r2SCAN ΔSCF on r2SCAN+rVV10 geometries run on hydroxylated monoclinic HfO2(-111) surface (2.3 terminal OH/nm², 2.3 bridging OH/nm²), surface Hf atom (bonded to 6 O, and to Cl of the adsorbate; 1.8 Å below the adsorbate-free surface's top heavy atom; one of 2 alike) beside the adsorbed product of the step O-H* + ZrCl4 → O-ZrCl3* + HCl, θ = 0.76 nm⁻² (remark: its lab check passed, but had no case like this; the product may have lower forms; less sure for a transition metal in a compound) finished: Hf 4f7/2 relative binding energy (substrate line set to zero) = 0.14 eV, initial-state contribution to the Hf 4f7/2 core-level shift relative to the substrate peak = 0.12 eV, final-state (screening) contribution to the Hf 4f7/2 binding energy shift from the substrate line = 0.02 eV
r2SCAN ΔSCF on r2SCAN+rVV10 geometries run on α-cristobalite SiO2(101) with 4.9 Q³ silanols/nm², Hf atom (in Cl3H2HfO3Si; bonded to 3 O, and to 2 O of the surface) of the adsorbed product of the step Hf-O-H* + SiCl4 → Hf-O-SiCl3* + HCl (earlier: HfCl4 binds at O-H and loses Cl as HCl, then H2O replaces the grafted group's Cl with OH, releasing HCl (three times)), θ = 0.61 nm⁻² (remark: not checked against measurements; the product may have lower forms; less sure for a transition metal in a compound) finished: Hf 4f7/2 binding energy shift relative to Hf bonded to 4 Cl in gas-phase HfCl4 = -1.28 eV, initial-state term of ΔE_B(Hf 4f7/2) relative to Hf attached to 4 Cl in HfCl4 gas = -1.03 eV, screening contribution to the Hf 4f7/2 binding energy shift with respect to Hf bound to 4 Cl atoms in gaseous HfCl4 = -0.25 eV